Calculated properties

HfCu<sub>2</sub>SeS<sub>2</sub> [C2/m, #12] / r²SCAN / average Bader charge of Cu: 0.42 e / average Bader charge of Hf: 2.09 e / average Bader charge of Se: -0.90 e / average Bader charge of S: -1.02 e
V-Ru-Ir compound V<sub>2</sub>RuIr [Immm, #71] / r²SCAN / average Bader charge of V: 1.16 e / average Bader charge of Ru: -0.83 e / average Bader charge of Ir: -1.49 e
Co-Pd-Ga compound Co<sub>3</sub>PdGa<sub>4</sub> [Pmmm, #47] / r²SCAN / average Bader charge of Co: -0.27 e / average Bader charge of Pd: -0.67 e / average Bader charge of Ga: 0.37 e
Sc-Fe-Ru compound Sc<sub>4</sub>FeRu<sub>3</sub> [I4/mmm, #139] / r²SCAN / average Bader charge of Sc: 1.47 e / average Bader charge of Fe: -0.84 e / average Bader charge of Ru: -1.68 e
K<sub>4</sub>Ti<sub>2</sub>PO<sub>4</sub>F<sub>9</sub> [P2<sub>1</sub>/c, #14] / r²SCAN / average Bader charge of K: 0.91 e / average Bader charge of Ti: 2.51 e / average Bader charge of P: 3.88 e / average Bader charge of O: -1.49 e / average Bader charge of F: -0.73 e
thorium tantalum niobium nitride (Th<sub>2</sub>TaNbN<sub>6</sub>) [P2<sub>1</sub>/c, #14] / r²SCAN / average Bader charge of Th: 2.50 e / average Bader charge of Ta: 2.63 e / average Bader charge of Nb: 2.49 e / average Bader charge of N: -1.69 e
Na5TcO6 [C2/m] / r²SCAN / average Bader charge of Na: 0.87 e / average Bader charge of Tc: 2.72 e / average Bader charge of O: -1.18 e
barium bismuth oxide (BaBi<sub>2</sub>O<sub>5</sub>) [Cmcm, #63] / r²SCAN / average Bader charge of Ba: 1.63 e / average Bader charge of Bi: 2.18 e / average Bader charge of O: -1.20 e
sodium vanadium oxide (Na<sub>5</sub>V<sub>7</sub>O<sub>14</sub>) [P1, #1] / r2SCAN+U / average Bader charge of Na: 0.88 e / average Bader charge of V: 1.99 e / average Bader charge of O: -1.31 e
KLiBiCl5 [C2/c] / r2SCAN+rVV10 / average Bader charge of K: 0.88 e / average Bader charge of Li: 0.90 e / average Bader charge of Bi: 1.78 e / average Bader charge of Cl: -0.71 e
Sc-Pd compound Sc<sub>4</sub>Pd<sub>3</sub> [R-3m, #166] / r²SCAN / average Bader charge of Sc: 1.52 e / average Bader charge of Pd: -2.03 e
Sr-Pt-Cu compound Sr<sub>4</sub>Pt<sub>2</sub>Cu [R-3m, #166] / r²SCAN / average Bader charge of Sr: 1.26 e / average Bader charge of Pt: -2.08 e / average Bader charge of Cu: -0.88 e
manganese aluminum telluride (MnAlTe<sub>4</sub>) [P2/m, #10] / r2SCAN+rVV10 / average Bader charge of Mn: 0.83 e / average Bader charge of Al: 1.93 e / average Bader charge of Te: -0.69 e
Mg-Rh-Bi compound MgRh<sub>2</sub>Bi<sub>4</sub> [R-3m, #166] / r2SCAN+rVV10 / average Bader charge of Mg: 1.54 e / average Bader charge of Rh: -0.79 e / average Bader charge of Bi: 0.01 e
actinium cadmium ruthenium oxide (Ac<sub>2</sub>CdRuO<sub>6</sub>) [P2<sub>1</sub>/c, #14] / r²SCAN / average Bader charge of Cd: 1.29 e / average Bader charge of Ac: 2.28 e / average Bader charge of Ru: 1.80 e / average Bader charge of O: -1.28 e
CaIrGe2 [Cmcm] / r²SCAN / average Bader charge of Ca: 1.39 e / average Bader charge of Ir: -1.30 e / average Bader charge of Ge: -0.05 e
Eu2PdH4 [Pnma] / r²SCAN / average Bader charge of Eu: 1.36 e / average Bader charge of Pd: -0.61 e / average Bader charge of H: -0.53 e
C<sub>4</sub>H<sub>6</sub>AgF<sub>6</sub>N<sub>2</sub>Sb [P2<sub>1</sub>/c, #14] / r2SCAN+rVV10 / average Bader charge of Ag: 0.78 e / average Bader charge of Sb: 3.39 e / average Bader charge of C: 0.56 e / average Bader charge of N: -1.37 e / average Bader charge of H: 0.12 e / average Bader charge of F: -0.73 e
lithium manganese titanium oxide (Li<sub>3</sub>Mn<sub>3</sub>TiO<sub>8</sub>) [P-1, #2] / r2SCAN+U / average Bader charge of Li: 0.91 e / average Bader charge of Mn: 1.79 e / average Bader charge of Ti: 2.33 e / average Bader charge of O: -1.30 e
Sr-In-Al compound SrInAl [Ima2, #46] / r²SCAN / average Bader charge of Sr: 1.30 e / average Bader charge of In: -0.93 e / average Bader charge of Al: -0.37 e
Cr-Mn-Al compound Cr<sub>5</sub>Mn<sub>6</sub>Al [Cmmm, #65] / r²SCAN / average Bader charge of Cr: 0.13 e / average Bader charge of Mn: -0.15 e / average Bader charge of Al: 0.27 e
La-Au-Zn compound LaAu<sub>5</sub>Zn [I-4m2, #119] / r²SCAN / average Bader charge of La: 1.73 e / average Bader charge of Au: -0.47 e / average Bader charge of Zn: 0.60 e
scandium tantalum tin carbide (Sc<sub>2</sub>Ta<sub>4</sub>Sn<sub>3</sub>C<sub>3</sub>) [C2/c, #15] / r²SCAN / average Bader charge of Sc: 1.55 e / average Bader charge of Ta: 1.36 e / average Bader charge of Sn: -0.80 e / average Bader charge of C: -2.05 e
gold tin antimonide (Au<sub>3</sub>Sn<sub>2</sub>Sb<sub>2</sub>) [C2/m, #12] / r2SCAN+rVV10 / average Bader charge of Au: -0.70 e / average Bader charge of Sn: 0.74 e / average Bader charge of Sb: 0.31 e
AgSn2Se3S [R-3m] / r2SCAN+rVV10 / average Bader charge of Ag: 0.39 e / average Bader charge of Sn: 1.30 e / average Bader charge of Se: -0.71 e / average Bader charge of S: -0.87 e
Y-Au-Sn compound Y<sub>2</sub>AuSn [P2<sub>1</sub>/m, #11] / r²SCAN / average Bader charge of Y: 1.69 e / average Bader charge of Au: -1.85 e / average Bader charge of Sn: -1.53 e
thulium hafnium fluoride (TmHfF<sub>7</sub>) [P2<sub>1</sub>, #4] / r²SCAN / average Bader charge of Tm: 2.42 e / average Bader charge of Hf: 2.94 e / average Bader charge of F: -0.77 e
C<sub>2</sub>H<sub>6</sub>BF<sub>4</sub>N<sub>5</sub> [P-1, #2] / r2SCAN+rVV10 / average Bader charge of C: 1.73 e / average Bader charge of H: 0.51 e / average Bader charge of B: 2.52 e / average Bader charge of N: -1.12 e / average Bader charge of F: -0.86 e
Ca3Zn4Si4 [Immm] / r²SCAN / average Bader charge of Ca: 1.35 e / average Bader charge of Zn: 0.02 e / average Bader charge of Si: -1.03 e
C<sub>6</sub>H<sub>10</sub>AuCl [P4<sub>1</sub>, #76] / r2SCAN+rVV10 / average Bader charge of Au: 0.32 e / average Bader charge of C: -0.03 e / average Bader charge of H: 0.04 e / average Bader charge of Cl: -0.53 e
CdPH [Ama2] / r²SCAN / average Bader charge of Cd: 0.69 e / average Bader charge of P: -0.17 e / average Bader charge of H: -0.51 e
CaNaPO<sub>4</sub> [Cmcm, #63] / r²SCAN / average Bader charge of Na: 0.89 e / average Bader charge of Ca: 1.65 e / average Bader charge of P: 3.86 e / average Bader charge of O: -1.60 e